{"formula": "RuAl(110) (clean surface)", "case": "Ru atom (bonded to 6 C, and to Al of the surface) of intact adsorbed (benzene)(1,3-cyclohexadiene)ruthenium, coverage 1.00 × 10¹⁴ cm⁻²", "xc": "r²SCAN ΔSCF on r²SCAN+rVV10 geometries", "remark": "its lab check passed, but had no case like this; partly dissociated, with a bond stretched by over 18%; at best metastable, as a reacted form is lower; less sure for a transition metal in a compound", "XPS chemical shift of Ru 3d5/2 from the substrate component [eV]": 1.43, "initial-state Ru 3d5/2 chemical shift referenced to the substrate signal [eV]": 1.29, "Ru 3d5/2 XPS shift due to final-state effects, measured from the substrate's own peak [eV]": 0.14}
{"formula": "amorphous SiO2 with 4.1 OH per nm²", "case": "Si2Cl6 adsorbed, 1.45 nm² cell, gas at 10 Pa", "xc": "transition-state theory on r²SCAN+rVV10", "remark": "not checked against measurements; one patch of a glass that a learned potential made; the slab has a lower form", "log₁₀ of the equilibrium fractional surface coverage of the undissociated molecule at 250 °C, reactions excluded": -6.5}
{"formula": "bare (001) surface of monoclinic HfO2", "case": "etch step *HfF2 + HF(g) → *HfF2-F + H (on 1 O) (HF splitting its H-F bond; once the site has reacted with 2 HF), A = 1.06 nm² per surface cell", "xc": "RPBE//r²SCAN+rVV10", "remark": "not checked against measurements; a barrierless path may exist; a higher saddle may lie on the way; a lower path may exist; the product is barely a minimum; the saddle covers only a later part of the step; the saddle covers only part of the step; the saddle may be that of another motion; the surface is metastable, as it has a lower form", "activation barrier in the reverse direction [eV]": 0.02}
{"formula": "As2Se3", "sg": "C2/m, #12", "case": "zirconium atom occupying an arsenic lattice site, 4i site, CN = 6 (Se), mean d = 2.68 Å", "xc": "r²SCAN+rVV10", "QTAIM charge of the Zr atom with the defect in the +1 charge state [e]": 2.01, "QTAIM charge of the Zr atom with the defect in the -1 charge state [e]": 1.95}
{"formula": "interstitial H near the interface of pseudomorphic Ge on Si(001)", "case": "2.7 Å into the Si from interface 1, bonded to 1 Ge + 1 Si at charge +1, bonded to 1 Si at charge -1", "xc": "r2SCAN", "remark": "one site in one model; shallow levels aren't counted", "most stable charge state over the full Ge bandgap [e]": -1}
{"formula": "gas-phase dissociation PH(iPr)⁺ (rearranged) → P(iPr) + H⁺", "xc": "ωB97M-V//ωB97X-D3(BJ)", "remark": "not checked against measurements", "ΔE_diss(0 K) [eV]": 9.07}
{"formula": "a Si dangling bond (backed by two Si and one O) near the interface of HfO2/SiO2 on Si(001)", "case": "0.5 Å into the Si from interface 4, the lower (001) face of Si against SiO2, total charge 0, reaction: Si-H + H2O → Si-OH + H2", "xc": "RPBE", "remark": "one path at one site in one model; the products have a lower arrangement; not checked against measurements", "E_FS relative to isolated neutral passivated site + H2O(g) [eV]": 0.25}
{"formula": "rock salt AlN with Ca on 8.33% of the cation sites and Ta on 4.17% of the cation sites", "case": "stress-free, one quasi-random Al42Ca4Ta2N48 cell", "xc": "r2SCAN", "remark": "not checked against measurements", "unit-cell dimension a [Å]": 4.144}
{"formula": "SiHCl2 adsorbed on Ni-terminated δ-Ni2Si(100) (axes b < a < c)", "xc": "optB88-vdW//rev-vdW-DF2", "remark": "the same calculation in rev-vdW-DF2 missed its lab check", "ΔE_f (vs. HCl(g), SiH4(g), H2(g)) [eV]": -3.24}
{"formula": "F-43m SiGe with [N_Ge] = 1.5×10²¹ cm⁻³ (6.25% of Ge sites)", "case": "ordered alloy, neutral dopants in a periodic supercell, undoped r2SCAN lattice parameters, 3m site symmetry", "xc": "r2SCAN", "remark": "not checked against measurements; another form is close in energy, and other methods may prefer it", "average linear lattice strain if the cell were allowed to relax [%]": -0.965, "solute lattice expansion coefficient (linear strain per solute number density) [Å^3]": -6.59, "calculated ΔE_g from dopant-induced strain only [eV]": -0.045}
{"formula": "CH3* on Al/Ni-terminated NiAl(110) precovered with 6.4 CH/nm²", "case": "lateral cell area: 0.94 nm²", "xc": "rev-vdW-DF2", "remark": "the layer rearranges into a lower form than its reference", "Bader charge on the adsorbate (net) [e]": -0.50, "ΔΦ (after minus before adsorption) [eV]": -0.25, "largest harmonic frequency of the adsorbed species [cm^-1]": 2983}
{"formula": "H2O on clean monoclinic WO3(001)", "case": "adsorbed as the whole molecule, 0.92 per square nanometre", "xc": "rev-vdW-DF2//r²SCAN+rVV10", "E_ad (negative values indicate attraction to the surface) [eV]": -1.06}
{"formula": "bare Rh(111)", "case": "C atom (bonded to 2 F and C, and to Rh of the surface; one of 2 alike) of intact adsorbed hexafluorobutadiene, coverage 1.01 per nm²", "xc": "r²SCAN on r²SCAN+rVV10 geometries", "ground-state partial charge on C from Bader analysis [e]": 1.05, "q_Bader(C) with the core hole (hole charge included) [e]": 0.23, "core-hole-induced increase in the adsorbate's Bader electron count (overestimates CT)": 0.94}
{"formula": "Cu (111), bare", "case": "reaction Si2Cl6 → Si(SiCl3)Cl2* + Cl*, slab cell with a surface area of 0.88 nm²", "xc": "RPBE//r²SCAN+rVV10", "remark": "r2SCAN+rVV10 missed its lab check on barriers; a lower, reacted state exists", "barrier height measured from the adsorbed state [eV]": 1.37}
{"formula": "layered hexagonal (held flat) Al0.67Sc0.33N with B on 8.33% of the cation sites", "case": "clamped to the wurtzite phase's (0001) plane at +3% biaxial strain, one quasi-random Al28Sc16B4N48 cell", "xc": "r²SCAN+rVV10", "CN_eff(N)": 3.5, "mean bond length of nitrogen atoms [Å]": 1.874}
{"formula": "amorphous In-Zn oxide (In:Zn = 5:1)", "case": "O atom (bonded to 2 In and 2 Zn; 3.30 Å from the defect) at interstitial H (charge -1; as H on metal; nearest metals In at 1.9 Å, In at 1.9 Å, Zn at 2.8 Å, Zn at 2.9 Å and In at 3.1 Å)", "xc": "r2SCAN", "remark": "not checked against measurements; a learned potential made the glass; usually not the lowest form at this charge; includes a lasting rearrangement of the glass; without the cell's charged background, about 0.2 eV higher per unit of positive charge; with the core hole its sign may differ", "O 1s binding energy shift without final-state effects, relative to the O average in the defect-free film [eV]": -0.20, "initial-state chemical shift of the O 1s XPS binding energy from the same atom's defect-free value [eV]": -0.13}